Calculated properties

Within DFT (r2SCAN), YLuZr2Co2Ni2Al2 in Pmm2, No. 25 is found to have a Lu–neighbour distance averaged over the 15 closest atoms of 3.052 angstrom.
Mg substituting for Ti (Mg_Ti) (site 1 of 3) in Ti5Rh4Pd in P4/mmm, No. 123 (1 out of 20) was studied in DFT (PBEsol), where its density of states within about 0.4 eV of the Fermi energy equals 1.111 states/eV per atom.
The (100) surface of Sc3SnO in P4/mbm (12.3 Å film) was studied in r2SCAN+rVV10, where its density of states within about 0.2 eV of the Fermi energy equals 0.890 states/eV per atom.
Within vdW-DF2, a neutral vacant Hf site (Va_Hf) (next to 6 C) in ordered Hf1.5Zr1.5C2N in P-3m1, No. 164 (36-atom cell, chemical potentials of the pure elements) (remark: doubtful: it includes the strain energy of another functional's geometry) is found to have a defect formation enthalpy ΔHf of 6.54 eV.
Within PET-OMAD-S (machine-learned potential), Ti2VIr3 in P4/mmm, No. 123 is found to have a modulus of rigidity (Hill average) of 85.94 GPa, a polycrystalline Young's modulus (Hill) of 230.8 GPa, a C11 of 406.5 GPa, a C12 of 129.0 GPa, a C13 of 189.3 GPa and a C33 of 371.1 GPa.
Within r2SCAN+D3(BJ), an YHOSe(010) slab in P2_1/m, No. 11 (13.8 Å slab) is found to have a surface energy γ of 0.86 J/m2.
Within PET-OMat-S (machine-learned potential), Zr4NiAg in P4/mcc is found to have a C11 of 121.9 GPa, a C12 of 102.6 GPa, a C13 of 83.19 GPa, a C33 of 144.3 GPa and a C44 of 24.07 GPa.
a Ni2AgSn(100) slab in Ama2, No. 40 (8.8 Å slab) was studied in DFT (r2SCAN), where its calculated Eg equals 0.00 eV.
P substituting for Te (P_Te) in KMgTlSiTe4 in I222, No. 23 (1 out of 16) was studied in vdW-DF-C09, where its total spin moment per cell equals 1 μ_B and its largest single-site spin moment (m_max) equals 0.618 μ_B.
Within DFT (r2SCAN), Ge4Si9C in Cm, No. 8 is found to have a polycrystalline transverse sound velocity of 4.500 km s⁻¹ and a Debye temperature ΘD from the average sound velocity of 553.7 K.
ordered Mg4Ta0.5Nb1.5O9 in P3, No. 143 was studied in MACE-MPA-0 (machine-learned potential), where its mean atomic volume equals 11.3 Å³ per atom.
Within rVV10, a 2D sheet of Na2UI6 in R-3, No. 148 (thickness of 2 layers) is found to have a magnetic moment per atom of 0.22 μB/atom.
A sheet of ZrGeSSe3 in Cmc21 (1 layer) was studied in DFT (r2SCAN) (remark: doubtful: it includes the strain energy of another functional's geometry), where its formation energy per atom equals -0.92 eV per atom.
Within hybrid DFT (HSE06), a Rb2TiCl4Br2(100) slab in I4/mmm, No. 139 (3.6 Å slab) is found to have a calculated minimum direct energy gap of 3.308 eV.
Sb substituting for Au (Sb_Au) in L12 AuCu3 (1 out of 8) was studied in r2SCAN+rVV10 (remark: doubtful: it includes the strain energy of another functional's geometry), where its substitution energy E_sub equals 0.71 eV.
a Nb2VSi2(100) slab in P4/mbm, No. 127 (13.0 Å slab) was studied in hybrid DFT (HSE06) (remark: doubtful: it includes the strain energy of another functional's geometry), where its surface energy γ equals 2.82 J/m2.